crystal  space group  system  functional  result
MgZnCd2Te4  Pmm2  1 + 1 superlattice  DFT-PBEsol  E_form -0.49 eV/atom
GaTe (gallium(II) telluride)  -  freestanding sheet  DFT-r2SCAN  electron affinity (EA) 3.73 eV
In2Te3 (diindium tritelluride)  -  freestanding sheet, 2L, θ = 180°, Te atop Te  DFT (LDA)  N(E) within ~0.2 eV of E_F 0.473 states/eV per atom
Li2Rb2SeS  #11  superlattice period 2 + 2  PET-OMat-S (machine-learned potential)  isotropic shear modulus μ (Hill approximation) 14.54 GPa; VRH-averaged elastic modulus E 35.70 GPa; Poisson's ratio (Hill) 0.228; polycrystalline longitudinal sound velocity 3.597 km s⁻¹; v_t (polycrystal) 2.136 km s⁻¹; Debye temperature Θ_D from the average sound velocity 238.7 K